Simulation summary

V2MoMn in F-43m, cubic by MACE-MPA-0 (machine-learned potential) => formation energy -0.12 eV/atom
YAgNi in Imma by MACE-MPA-0 (machine-learned potential) => formation energy -0.22 eV/atom
YLuTa2O8 in C2, monoclinic by r²SCAN+D3(BJ) => formation energy -3.57 eV/atom
Ba2ScHfO6 in Fm-3m, cubic by OFR2 => formation energy -3.24 eV/atom
CaGa3 in Pm-3m by r2SCAN => formation energy -0.29 eV/atom
Sc4PdAg3 in P4/mmm, tetragonal by LDA (remark: doubtful: it includes the strain energy of another functional's geometry) => formation energy -0.45 eV/atom
VTaO4 in F222 by HSE06 (remark: not the ground state) => formation energy -2.86 eV/atom
Lu2BiSbO8 in C2, monoclinic by PBEsol => formation energy -2.22 eV/atom
Y2Zr2GeSi in P4mm, tetragonal by SOGGA11 => formation energy -0.84 eV/atom
HfSnTe4 in C2/m, monoclinic by PBEsol (remark: doubtful: it includes the strain energy of another functional's geometry) => formation energy -0.43 eV/atom
Au2Al2SSe3 in C2 by PET-OMAD-S (machine-learned potential) => formation energy -0.49 eV/atom
CaHfN2 in R-3m, rhombohedral by HSE06 => formation energy -1.72 eV/atom
MgTiIrRh in F-43m by BEEF-vdW => formation energy -0.77 eV/atom
ZnTlAlSeS2Te in P1 by PET-OMat-S (machine-learned potential) => formation energy -0.54 eV/atom
KAgPtF6 in P312 by LDA (remark: doubtful: it relaxed to a cell whose proportions differ from the given one's by over 8%) => formation energy -1.82 eV/atom
LiSnP in R-3m by mBEEF => formation energy -0.39 eV/atom